Computed values

Compound	Case	Method	Remark	Effective coordination number of Al	Mean bond length of Al [Å]	Effective coordination number of Hf	Mean bond length of Hf [Å]	Effective coordination number of Zr	Mean bond length of Zr [Å]
O-deficient, Al-doped monoclinic Hf0.5Zr0.5O2 (P21/c), 6.25% of cation sites holding Al and 1.56% of O sites empty for charge neutrality	Hf15Zr15Al2O63 SQS supercell, one configuration, matched to the polar phase's (111) plane at -2% biaxial strain, own lowest-energy orientation	r2SCAN+rVV10	the monoclinic phase is strongly distorted	4.9	1.891	6.3	2.108	6.2	2.115